Q: What does GGA-PBEsol give for Co5 Fe1 Pd1 (R3m)?
A: The net magnetization is 1.57 μB per atom.

Task: estimate the r²SCAN result for the (11-20) surface of BaCa2Br6 (P-31m) (7.4 Å film).
Answer: E_surf 0.23 J m⁻²

Task: estimate the LDA result for an isolated sheet of zirconium disulfide (R3̄m) (1-layer-thick film).
Answer: cleaving energy 0.16 J m⁻²

Task: estimate the r²SCAN result for a substitutional Sr impurity at the Y site in C1 Fe1 Y1 (P4₂/mmc) (1 in every 8 substituted).
Answer: electronic density of states near the Fermi level (within about 0.4 eV) 0.624 states/eV per atom, electron spin polarization in an energy window around EF -42.42 % and largest single-site spin moment (m_max) 2.060 μB

Task: estimate the r2SCAN+D3(BJ) result for Ni1 Pt1 S4 (P2/m).
Answer: a-axis lattice constant 4.935 Å, unit cell dimension b 3.455 Å, c 5.976 Å, mass density 6.225 g/cm³, mean nearest-neighbour distance 2.293 Å and β (conventional cell) 90.17 degrees

Task: estimate the HSE06+D3 result for an isolated sheet of Au1 H1 S1 (Aem2) (1-layer-thick film).
Answer: calculated smallest direct gap 3.137 eV

Q: What does r2SCAN+SOC give for Hf1 Sb4 Ta3 (R3)?
A: The cell volume per atom is 20.3 A^3/atom.

Task: estimate the HSE result for Co3 Ni1 Pd2 Sn8 (P1).
Answer: cell volume per atom 18.3 A^3/atom